Within r2SCAN, GeSi3 [Pmc21] (+6.75% shear deformation between [001] and [100]) is found to have a strain energy of 15.30 meV/atom and a shear stress τ of 3.502 GPa. Mg2InGa3O8 [R-3m] (+1.6% biaxial strain in the (0001) plane) was studied in MACE-MPA-0 (machine-learned potential), where its strain energy equals 5.485 meV/atom and its average in-plane normal stress (+ tensile, − compressive) equals 4.723 GPa. wurtzite indium monoantimonide (+1% isotropic strain within the (11-20) plane) was studied in PBE, where its strain energy equals 1.446 meV/atom and its average in-plane normal stress (+ tensile, − compressive) equals 0.702 GPa. Within SevenNet-0 (machine-learned potential), Pb3S2Se [P-3m1] (+1.5% uniaxial deformation along [0001], cell otherwise fixed) is found to have a strain energy of 1.236 meV/atom and a uniaxial stress σ (positive in tension) of 0.933 GPa. InN2Sc [R-3m] (+2% isotropic strain within the (0001) plane) was studied in MACE-MPA-0 (machine-learned potential), where its strain energy equals 11.71 meV/atom and its average in-plane normal stress (+ tensile, − compressive) equals 7.329 GPa. Within MACE-MPA-0 (machine-learned potential), Mn3NSn [R-3m] (+0.8% isotropic strain within the (0001) plane) (remark: doubtful) is found to have a strain energy of 0.891 meV/atom and an average in-plane normal stress (+ tensile, − compressive) of 1.436 GPa. Bi3SbTe6 [R3m] (+1% isotropic strain within the (0001) plane) was studied in PBE+D3(BJ), where its strain energy equals 1.298 meV/atom and its average in-plane normal stress (+ tensile, − compressive) equals 0.631 GPa. AlInO3 [P63/mmc] (-1% isotropic strain within the (10-10) plane) was studied in PET-OMAD-S (machine-learned potential), where its strain energy equals 2.069 meV/atom and its average in-plane normal stress (+ tensile, − compressive) equals -3.059 GPa. Al2As2GaP [P3m1] ([0001] axis strained uniaxially by +1.5%) was studied in GFN1-xTB (tight binding), where its strain energy equals 1.641 meV/atom and its uniaxial stress σ (positive in tension) equals 1.585 GPa. Within PBEsol, Ag2BaSe4Sn [I222] (+3% uniaxial deformation along [001], cell otherwise fixed) is found to have a strain energy of 2.871 meV/atom and a uniaxial stress σ (positive in tension) of 1.110 GPa. Within SevenNet-l3i5 (machine-learned potential), Co3Pt2Cu3 [P4mm] (-2% biaxial strain in the (001) plane) is found to have a strain energy of 7.128 meV/atom and an average in-plane normal stress (+ tensile, − compressive) of -4.654 GPa. CdS4Se2Zn5 [P3m1] (+1.6% uniaxial deformation along [1-100], cell otherwise fixed) was studied in MACE-MPA-0+D3(BJ) (machine-learned potential), where its strain energy equals 1.780 meV/atom and its uniaxial stress σ (positive in tension) equals 1.627 GPa. Within TPSS, Al2NP [R3m] (-1.2% biaxial strain in the (0001) plane) is found to have a strain energy of 3.123 meV/atom and an average in-plane normal stress (+ tensile, − compressive) of -2.633 GPa. Within PBE, cubic perovskite CsCaF3 [Pm-3m] (+3.38% shear strain between [110] and [001]) is found to have a strain energy of 1.563 meV/atom and a shear stress τ of 0.773 GPa. Within CHGNet 0.3.0 (machine-learned potential), calcite-type cobaltous carbonate ([0001] axis strained uniaxially by -1.5%) is found to have a strain energy of 0.242 meV/atom and a uniaxial stress σ (positive in tension) of -0.594 GPa. Within r2SCAN, chalcopyrite CuGaSe2 [I-42d] (+2.4% biaxial strain in the (001) plane) is found to have a strain energy of 6.308 meV/atom and an average in-plane normal stress (+ tensile, − compressive) of 1.913 GPa. titanium(IV) oxide (TiO2) [P3221] (-0.8% isotropic strain within the (0001) plane) was studied in PET-OMAD-S (machine-learned potential), where its strain energy equals 0.505 meV/atom and its average in-plane normal stress (+ tensile, − compressive) equals -0.526 GPa. Within PBE+rVV10L, zinc-blende GeSi (-1.2% isotropic strain within the (110) plane) is found to have a strain energy of 3.593 meV/atom and an average in-plane normal stress (+ tensile, − compressive) of -2.188 GPa. Within PET-MAD-S 1.6 (machine-learned potential), GeO8Si3 [C2/m] (+2% isotropic strain within the (010) plane) is found to have a strain energy of 8.956 meV/atom and an average in-plane normal stress (+ tensile, − compressive) of 8.315 GPa. AlB2-type scandium diboride [P6/mmm] ([11-20] axis strained uniaxially by +1%) was studied in SevenNet-l3i5 (machine-learned potential), where its strain energy equals 1.067 meV/atom and its uniaxial stress σ (positive in tension) equals 3.385 GPa. orthorhombic perovskite barium metatitanate (-2.4% equibiaxial strain in (001), other strain components zero) was studied in PBE, where its strain energy equals 17.04 meV/atom and its average in-plane normal stress (+ tensile, − compressive) equals -8.975 GPa. Ca5Ge3H [I4/mcm] (+2.25% shear strain between [100] and [001]) was studied in PBE, where its strain energy equals 1.127 meV/atom and its shear stress τ equals 0.691 GPa. Within MACE-MPA-0 (machine-learned potential), a two-dimensional (2D) nanosheet of MoS4W (uniaxial strain ε_xx = -2%, x ∥ shortest lattice vector) is found to have a strain energy of 5.738 meV/atom and a uniaxial membrane stress (negative in compression) of -3.155 N/m. Within PET-OMAD-S (machine-learned potential), OSn3Zr5 [P63/mcm] (+4.5% shear deformation between [0001] and [1-100]) is found to have a strain energy of 6.787 meV/atom and a shear stress τ of 2.727 GPa.